DFT results

With r2SCAN-L, we obtain for ZrRuZnIn (F-43m) an electronic density of states near the Fermi level (within about 0.2 eV) of 0.850 states/eV per atom and an average electron speed at the Fermi level of 3.102 10⁵ m/s.
With WC, we obtain for VPbO₂H (#123) (on the lattice of BaVO2H) an electronic density of states near the Fermi level (within about 0.2 eV) of 0.481 states/eV per atom, a degree of spin polarisation around EF of 70.85 % and a max. atomic spin moment ms of 1.450 μ_B.